Simulation summary

| formula | case | method | remark | Eb(F) at constant q = +1 (vs. free F atom, Eb > 0 means bound) [eV] | energy required to remove the F atom to a free atom, with the Fermi level at the CBM of amorphous HfO2 [eV] |
|---|---|---|---|---|---|
| O vacancy with added F near the amorphous HfO2/amorphous Al2O3 interface | 0.9 Å into the a-Al2O3 from interface 1 | HISS | one site in one model; not checked against measurements | 7.61 | 5.30 |